1. α-cristobalite silica(001) surface (P43212), 7.0 Å thick: GGA-PBE conduction band minimum below the vacuum level 4.40 eV [expt.: SiO2 (amorphous): electron affinity 0.9 eV (300 K, approximate)]
2. AgCuAl (Imm2), point defect V_Ag (q = 0), 27 atoms/cell: r2SCAN meta-GGA electronic density of states near the Fermi level (within about 0.4 eV) 0.235 states/eV per atom
3. CuIn2PS2 (I-4m2), (100) surface, 8.0 Å film: GGA-PBEsol average distance from each atom to its closest neighbor 2.381 Å, vertical distance between the film's topmost and bottommost nuclei 6.899 Å, minimum nearest-neighbour distance 2.221 Å
4. In2GaN3 (C2/m), point defect V_Ga (q = 0), in-plane biaxial strain of +2.25%, (10-10) orientation (pseudocubic {211}), 24-atom simulation cell: DFT-LDA mean outward relaxation of the nearest neighbours around the defect 0.163 Å, largest displacement of a host atom 0.211 Å
5. MgB2H8 (P42nm): PET-OMat-S+D3(BJ) (machine-learned potential) E_f -0.22 eV per atom
6. HfAl3 (C2/m), Mo substituting for Hf, 1 in 8: revPBE (remark: doubtful: it includes the strain energy of another functional's geometry) substitution energy 1.07 eV
7. ordered Mg0.75Zn0.25O (Pm-3m): PET-OMat-S (machine-learned potential) volume 9.8 Å³/atom
8. YScIn2N4 (Pmmm), point defect Hf_Y, 1 out of 4: GGA-PBEsol theoretical HOMO-LUMO gap 0.000 eV
9. SnSSe (Pmn21), freestanding sheet, 2-layer stack: PBE+D3(BJ) conduction band minimum below the vacuum level 5.30 eV
10. ordered ZrGe0.75Sn0.25 (P3m1), point defect Sb_Ge (next to 3 Sn and 3 Zr), +2.4% biaxial strain in the (0001) plane (indexed on the ordered cell), 8.33% Sb doping: DFT-LDA electronic density of states near the Fermi level (within about 0.4 eV) 0.760 states/eV per atom
11. WMoSSe3 (Pmn21), V substituting for Mo, 1 in 4: rVV10 substitution energy 0.04 eV
12. CuO (P42/mmc), (101) surface, 12.6 Å film: GGA-PBEsol average distance from each atom to its closest neighbor 1.884 Å, vertical distance between the film's topmost and bottommost nuclei 11.13 Å, minimum nearest-neighbour distance 1.823 Å
13. Pd6SiGe2 (P-6): GGA-PBEsol theoretical density 10.34 g/cm³, average distance from each atom to its closest neighbor 2.477 Å, lattice parameter along the a axis 6.603 Å, lattice parameter c 3.455 Å, Ge–neighbour distance averaged over the 9 closest atoms 2.591 Å, Si–neighbour distance averaged over the 9 closest atoms 2.523 Å
14. MnSb, (10-10) film, about 10 Å thick, with As for the outermost Sb: r2SCAN meta-GGA magnetic moment 1.78 μB per atom
15. Sc2Ta2Al3 (Cmmm), point defect Ta_Sc (q = 0), 28-atom cell, chemical potentials of the pure elements: GGA-PBE (remark: doubtful: it includes the strain energy of another functional's geometry) defect formation energy 0.36 eV
16. Bi2SSe2 (R-3m), freestanding sheet, 1-layer-thick film: r2SCAN+rVV10 conduction band minimum below the vacuum level 5.02 eV
17. Nb2VSi6 (C222), point defect v_Nb (q = 0), 36 atoms/cell: GGA-PBEsol mean outward relaxation of the nearest neighbours around the defect -0.086 Å, largest displacement of a host atom 0.180 Å
18. ordered La2Hf0.5Ti1.5O7 (R-3m): r2SCAN meta-GGA theoretical density 6.305 g/cm³, average distance from each atom to its closest neighbor 2.072 Å, lattice parameter along the a axis 7.434 Å, lattice parameter c 18.19 Å, Ti–neighbour distance averaged over the 6 closest atoms 1.994 Å, Hf–neighbour distance averaged over the 6 closest atoms 2.079 Å
19. ordered In0.5Ga0.5S0.5Se0.5 (R3m), freestanding sheet, 1-layer-thick film: rev-vdW-DF2 (remark: doubtful) ionization potential (IP) 6.09 eV
20. germanium selenide, point defect Cl_Se in a sheet, at an equibiaxial in-plane strain of -1%, 1 of every 16 replaced: GGA-PBE (remark: doubtful) workfunction 4.01 eV
21. HfZrCN (R3m), point defect V_C (q = 0), 28 atoms/cell: GGA-PBEsol mean outward relaxation of the nearest neighbours around the defect 0.089 Å, largest displacement of a host atom 0.096 Å
22. 1T-tin diselenide (P-3m1), freestanding sheet, 1-layer-thick film: r2SCAN+D3(BJ) cleavage energy Ecl 0.29 J m⁻²
23. LiTlGe (P63mc), point defect Sn_Tl, with 25% tin: WC electronic density of states near the Fermi level (within about 0.4 eV) 0.291 states/eV per atom
24. AgAl (I41/amd), (001) surface, 8.4 Å film: GGA-PBE surface energy σ 0.96 J m⁻²